Computed values

monoclinic HfS2 (C2/m)
functional: evGW0@r2SCAN
calculated smallest direct gap: 2.154 eV